Simulation summary

* C-doped Σ3 (112)[1-10] symmetric tilt grain boundary in bcc W, preferred segregation site, areal solute density 1/0.74 nm⁻²: r²SCAN solute-to-nearest-W distance for the C solute 2.04 angstrom, q_Bader of the C solute -1.73 e, Voronoi cell volume of the C solute 9.4 Å3